HfIn2I6 in P21/c was studied in r2SCAN+rVV10, where its density equals 5.55 g/cm³, its energy above competing phases equals -22 meV/atom and its cohesive energy equals 3.12 eV/atom.

Within DFT-r2SCAN, ScLuLa2O6 in R3 is found to have a density of 6.95 g/cm³, an energy above competing phases of 32 meV/atom and a cohesive energy of 7.10 eV/atom.

Within DFT-r2SCAN, SrBe2H6 in I4/mmm is found to have a density of 1.89 g/cm³, an energy above competing phases of 71 meV/atom and a cohesive energy of 2.90 eV/atom.

Pt5ZrP in P4/mmm was studied in DFT-r2SCAN, where its density equals 16.37 g/cm³, its energy above competing phases equals 2 meV/atom, its cohesive energy equals 6.20 eV/atom and its states at Fermi level equals 0.35 per eV per atom.

TiBeN2 in P-3m1 was studied in r2SCAN+rVV10, where its density equals 3.70 g/cm³, its energy above competing phases equals 225 meV/atom and its cohesive energy equals 5.92 eV/atom.

Within r2SCAN+rVV10, AgPo2Br in P21/c is found to have a density of 7.77 g/cm³, an energy above competing phases of 27 meV/atom and a cohesive energy of 2.59 eV/atom.

WMoSi3 in P4/nmm was studied in DFT-r2SCAN, where its density equals 8.89 g/cm³, its energy above competing phases equals 4 meV/atom, its cohesive energy equals 5.89 eV/atom and its states at Fermi level equals 0.13 per eV per atom.

Within DFT-r2SCAN, ScCu2GeSi in I4mm is found to have a density of 6.02 g/cm³, an energy above competing phases of 28 meV/atom, a cohesive energy of 4.54 eV/atom and a states at Fermi level of 0.20 per eV per atom.

ZrCdRbF7 in Cmcm was studied in DFT-r2SCAN, where its density equals 4.34 g/cm³, its energy above competing phases equals 2 meV/atom and its cohesive energy equals 4.80 eV/atom.

PdSrAs in P63/mmc was studied in DFT-r2SCAN, where its density equals 6.28 g/cm³, its energy above competing phases equals 9 meV/atom, its cohesive energy equals 3.99 eV/atom and its states at Fermi level equals 0.62 per eV per atom.

CaLaRh2Ge2 in Pmma was studied in DFT-r2SCAN, where its density equals 6.97 g/cm³, its energy above competing phases equals 54 meV/atom, its cohesive energy equals 4.97 eV/atom and its states at Fermi level equals 0.51 per eV per atom.

Experiment gives TlNO2 (Pm-3m) a density of 5.7 g/cm³ (298 K). TlNO2 in Amm2 was studied in r2SCAN+rVV10, where its density equals 6.44 g/cm³, its energy above competing phases equals 165 meV/atom and its cohesive energy equals 3.67 eV/atom.

BiZnO2Cl in P4/nmm was studied in r2SCAN+D4, where its density equals 5.53 g/cm³, its energy above competing phases equals 383 meV/atom and its states at Fermi level equals 0.28 per eV per atom.

LaB4N5 in P21 was studied in r2SCAN+rVV10, where its density equals 3.84 g/cm³, its energy above competing phases equals 56 meV/atom and its cohesive energy equals 6.78 eV/atom.

Ti2HfBa3O9 in Cm was studied in DFT-r2SCAN, where its density equals 6.87 g/cm³, its energy above competing phases equals 7 meV/atom and its cohesive energy equals 6.64 eV/atom.

Within DFT-r2SCAN, CsCl-type PtHf is found to have a density of 17.03 g/cm³, an energy above competing phases of 212 meV/atom, a cohesive energy of 7.03 eV/atom and a states at Fermi level of 0.71 per eV per atom.